| Crystal | Space group | System | Method | Remark | m$_{e}$* [m0] |
|---|---|---|---|---|---|
| Sr$_{2}$TiPbO$_{6}$ | P4/mmm | - | PBEsol | - | 0.21 |
| BiSbSeTe2 | Cm | +3% biaxial strain in the (001) plane, other dimensions held | PBE+D3(BJ) | doubtful: the gap is so narrow that the bands may be inverted | 0.32 |
| YScInN$_{3}$ | P3m1 | - | PBE | - | 0.51 |
| CaPbTi$_{2}$O$_{6}$ | Pmm2 | - | mBJ | doubtful | 1.15 |
| MgCdZn$_{4}$O$_{6}$ | P3m1 | uniaxial strain ε = +0.5% along [1-100] | PBEsol | doubtful: the gap is so narrow that the bands may be inverted | 0.14 |
| gamma-Li$_{3}$AsO$_{4}$ | Pnma | - | LDA | - | 0.62 |
| Ba$_{3}$SrNb$_{2}$O$_{9}$ | P6$_{3}$/mmc | at 6 GPa | LAK | - | 1.42 |
| LaYSc2O6 | Pm | - | SCAN | doubtful | 1.10 |
| ordered WSe$_{0.25}$S$_{1.75}$ | Cm | ε$_{biax}$ = -2% in the (100) plane | r2SCAN+rVV10 | doubtful | 0.47 |
| PbSrZr$_{2}$O$_{6}$ | Cm | - | PBEsol | - | 0.65 |
| demicheleite-(I) (BiSI) | Pnma | - | r2SCAN+rVV10 | - | 0.35 |
| ordered W$_{0.75}$Mo$_{0.25}$O$_{3}$ | I4mm | - | RPBE | doubtful: the gap is so narrow that the bands may be inverted | 0.24 |
| Ba$_{2}$ZrPbO$_{6}$ | P4/mmm | - | PBE | - | 0.19 |
| ordered W$_{0.5}$Mo$_{0.5}$S$_{2}$ | - | sheet, uniaxially strained in-plane by +1%, normal to a shortest lattice vector | r2SCAN | - | 0.36 |
| ordered Hf$_{0.5}$Ti$_{0.5}$S$_{3}$ | - | sheet, strained -1% along both in-plane axes | PBE | - | 0.54 |
| TiSi$_{3}$O$_{8}$ | Cmmm | - | PBEsol | doubtful | 1.83 |